First-principles data

When Ca<sub>3</sub>YS<sub>4</sub> in Pmmm is calculated with r2SCAN, the unscreened Drude plasma energy is 3.32 eV, the smallest principal Drude plasma energy ħω_p is 2.95 eV, the lowest bulk plasmon energy is 1.69 eV, the energy width of the transparent range above the plasmon is 2.27 eV, the solar absorptance of an opaque sample is 68 % and the daylight transmittance of a 10 nm film is 94 %.
We ran r2SCAN on Rb2PaWO6 in Fm-3m and found that its unscreened Drude plasma energy is 1.72 eV, its lowest bulk plasmon energy is 0.79 eV, its energy width of the transparent range above the plasmon is 0.00 eV, its solar absorptance of an opaque sample is 82 %, its daylight transmittance of a 10 nm film is 91 % and its average interband dielectric loss factor ε″ over the 800–2500 nm band is 3.3.
When Sc<sub>4</sub>PdAl<sub>12</sub> in Im-3m is calculated with r2SCAN, the unscreened Drude plasma energy is 2.89 eV, the lowest bulk plasmon energy is 15.59 eV, the −ε<sub>1</sub>/ε<sub>2</sub> at 633 nm is 0.09, the solar absorptance of an opaque sample is 38 %, the daylight transmittance of a 10 nm film is 18 % and the average interband dielectric loss factor ε″ over the 800–2500 nm band is 46.
We ran r2SCAN on Sr<sub>3</sub>Ga<sub>2</sub>Si<sub>3</sub> in Cmcm and found that its unscreened Drude plasma energy is 2.66 eV, its smallest principal Drude plasma energy ħω_p is 1.91 eV, its lowest bulk plasmon energy is 12.67 eV, its solar absorptance of an opaque sample is 54 %, its daylight transmittance of a 10 nm film is 32 % and its hyperbolic window width is 0.00 eV.
When Ca<sub>2</sub>RhPt<sub>4</sub>Ge<sub>3</sub> in P-4m2 is calculated with r2SCAN, the unscreened Drude plasma energy is 3.19 eV, the smallest principal Drude plasma energy ħω_p is 2.02 eV, the lowest bulk plasmon energy is 14.79 eV, the −ε<sub>1</sub>/ε<sub>2</sub> at 633 nm is 0.42, the solar absorptance of an opaque sample is 40 % and the daylight transmittance of a 10 nm film is 30 %.
When Sc5TiCu6 in Immm is calculated with r2SCAN, the unscreened Drude plasma energy is 3.60 eV, the smallest principal Drude plasma energy ħω_p is 2.96 eV, the lowest bulk plasmon energy is 13.30 eV, the −ε<sub>1</sub>/ε<sub>2</sub> at 633 nm is 0.32, the solar absorptance of an opaque sample is 43 % and the daylight transmittance of a 10 nm film is 47 %.
We ran r2SCAN on BiGaSbO<sub>6</sub> in P-31c and found that its unscreened Drude plasma energy is 2.73 eV, its smallest principal Drude plasma energy ħω_p is 2.48 eV, its lowest bulk plasmon energy is 1.22 eV, its interband threshold energy E<sub>ib</sub> is 1.22 eV, its energy width of the transparent range above the plasmon is 0.00 eV and its solar absorptance of an opaque sample is 75 %.
When Ca<sub>6</sub>InGa in I4/mmm is calculated with r2SCAN, the unscreened Drude plasma energy is 4.16 eV, the smallest principal Drude plasma energy ħω_p is 3.94 eV, the lowest bulk plasmon energy is 9.95 eV, the −ε<sub>1</sub>/ε<sub>2</sub> at 633 nm is 1.7, the solar absorptance of an opaque sample is 29 % and the daylight transmittance of a 10 nm film is 61 %.
When La2AlSi2 in P4/mbm is calculated with r2SCAN, the unscreened Drude plasma energy is 3.15 eV, the smallest principal Drude plasma energy ħω_p is 2.98 eV, the lowest bulk plasmon energy is 13.87 eV, the solar absorptance of an opaque sample is 45 %, the daylight transmittance of a 10 nm film is 17 % and the hyperbolic window width is 0.00 eV.
When B2 GdAg is calculated with r2SCAN, the unscreened Drude plasma energy is 4.42 eV, the lowest bulk plasmon energy is 11.57 eV, the −ε<sub>1</sub>/ε<sub>2</sub> at 633 nm is 0.51, the solar absorptance of an opaque sample is 42 %, the daylight transmittance of a 10 nm film is 49 % and the average interband dielectric loss factor ε″ over the 800–2500 nm band is 30.
We ran r2SCAN on YMgSi in P-62m and found that its unscreened Drude plasma energy is 1.95 eV, its smallest principal Drude plasma energy ħω_p is 1.64 eV, its lowest bulk plasmon energy is 14.18 eV, its solar absorptance of an opaque sample is 52 %, its daylight transmittance of a 10 nm film is 21 % and its hyperbolic window width is 0.00 eV.
When Mg<sub>3</sub>Rh<sub>2</sub>Cu<sub>3</sub> in Pmmm is calculated with r2SCAN, the unscreened Drude plasma energy is 4.86 eV, the smallest principal Drude plasma energy ħω_p is 3.39 eV, the lowest bulk plasmon energy is 11.91 eV, the −ε<sub>1</sub>/ε<sub>2</sub> at 633 nm is 0.42, the solar absorptance of an opaque sample is 36 % and the daylight transmittance of a 10 nm film is 28 %.
We ran r2SCAN on LaMg<sub>2</sub>Ir<sub>2</sub> in I4/mmm and found that its unscreened Drude plasma energy is 3.92 eV, its smallest principal Drude plasma energy ħω_p is 2.77 eV, its lowest bulk plasmon energy is 10.02 eV, its solar absorptance of an opaque sample is 43 %, its daylight transmittance of a 10 nm film is 17 % and its hyperbolic window width is 0.00 eV.
When LaCoRhAs<sub>2</sub> in P4/nmm is calculated with r2SCAN, the unscreened Drude plasma energy is 3.15 eV, the smallest principal Drude plasma energy ħω_p is 2.34 eV, the lowest bulk plasmon energy is 16.55 eV, the solar absorptance of an opaque sample is 49 %, the daylight transmittance of a 10 nm film is 32 % and the hyperbolic window width is 0.00 eV.
When La2AsS in P4/mmm is calculated with r2SCAN+rVV10, the unscreened Drude plasma energy is 4.18 eV, the lowest bulk plasmon energy is 1.45 eV, the energy width of the transparent range above the plasmon is 0.09 eV, the solar absorptance of an opaque sample is 60 %, the daylight transmittance of a 10 nm film is 63 % and the hyperbolic window width is 0.00 eV.
We ran r2SCAN on Sc<sub>2</sub>ZrB<sub>6</sub> in P6/mmm and found that its unscreened Drude plasma energy is 4.93 eV, its smallest principal Drude plasma energy ħω_p is 4.30 eV, its lowest bulk plasmon energy is 1.51 eV, its energy width of the transparent range above the plasmon is 0.00 eV, its solar absorptance of an opaque sample is 48 % and its daylight transmittance of a 10 nm film is 34 %.
We ran r2SCAN on ScTiCo<sub>4</sub> in F-43m and found that its unscreened Drude plasma energy is 3.71 eV, its lowest bulk plasmon energy is 9.83 eV, its −ε<sub>1</sub>/ε<sub>2</sub> at 633 nm is 0.21, its solar absorptance of an opaque sample is 36 %, its daylight transmittance of a 10 nm film is 18 % and its average interband dielectric loss factor ε″ over the 800–2500 nm band is 54.
When Pt<sub>7</sub>InBi<sub>2</sub>P<sub>2</sub> in I4/mmm is calculated with r2SCAN, the unscreened Drude plasma energy is 4.45 eV, the smallest principal Drude plasma energy ħω_p is 2.35 eV, the lowest bulk plasmon energy is 15.52 eV, the −ε<sub>1</sub>/ε<sub>2</sub> at 633 nm is 0.07, the solar absorptance of an opaque sample is 37 % and the daylight transmittance of a 10 nm film is 15 %.
We ran r2SCAN on ZnGa8Al6 in P-3 and found that its unscreened Drude plasma energy is 6.74 eV, its smallest principal Drude plasma energy ħω_p is 6.04 eV, its lowest bulk plasmon energy is 14.12 eV, its −ε<sub>1</sub>/ε<sub>2</sub> at 633 nm is 1.2, its solar absorptance of an opaque sample is 16 % and its daylight transmittance of a 10 nm film is 11 %.
When Ti<sub>4</sub>IrZn in P4/mmm is calculated with r2SCAN, the unscreened Drude plasma energy is 3.60 eV, the smallest principal Drude plasma energy ħω_p is 2.31 eV, the lowest bulk plasmon energy is 14.81 eV, the solar absorptance of an opaque sample is 43 %, the daylight transmittance of a 10 nm film is 17 % and the hyperbolic window width is 0.00 eV.
We ran r2SCAN on La<sub>3</sub>Pt<sub>2</sub>Ga<sub>9</sub> in Immm and found that its unscreened Drude plasma energy is 3.47 eV, its smallest principal Drude plasma energy ħω_p is 2.54 eV, its lowest bulk plasmon energy is 13.86 eV, its solar absorptance of an opaque sample is 40 %, its daylight transmittance of a 10 nm film is 18 % and its hyperbolic window width is 0.00 eV.
When Na<sub>4</sub>AuTl in Fmmm is calculated with r2SCAN, the unscreened Drude plasma energy is 3.87 eV, the smallest principal Drude plasma energy ħω_p is 3.02 eV, the lowest bulk plasmon energy is 8.50 eV, the −ε<sub>1</sub>/ε<sub>2</sub> at 633 nm is 0.87, the solar absorptance of an opaque sample is 31 % and the daylight transmittance of a 10 nm film is 37 %.
When CaLaRh<sub>2</sub>Ga<sub>4</sub> in Amm2 is calculated with r2SCAN, the unscreened Drude plasma energy is 4.12 eV, the smallest principal Drude plasma energy ħω_p is 3.78 eV, the lowest bulk plasmon energy is 13.74 eV, the −ε<sub>1</sub>/ε<sub>2</sub> at 633 nm is 0.16, the solar absorptance of an opaque sample is 41 % and the daylight transmittance of a 10 nm film is 31 %.
We ran r2SCAN+rVV10 on Hg3NbF6 in P-31m and found that its unscreened Drude plasma energy is 5.80 eV, its smallest principal Drude plasma energy ħω_p is 0.11 eV, its lowest bulk plasmon energy is 3.96 eV, its interband threshold energy E<sub>ib</sub> is 1.18 eV, its energy width of the transparent range above the plasmon is 2.27 eV and its −ε<sub>1</sub>/ε<sub>2</sub> at 633 nm is 6.1.